Simulation summary

## W$_{2}$C (No. 162), $\mathrm{Cl_{i}}$ defect, under 1 bar each of HCl and H2, if no compound forms
DFT (r2SCAN) results
remark: not checked against measurements
log₁₀ solubility of Cl (Cl/host atomic ratio) at 100 °C: -90.6
log₁₀ solubility of Cl (Cl/host atomic ratio) at 400 °C: -52.9
log₁₀ solubility of Cl (Cl/host atomic ratio) at 800 °C: -35.3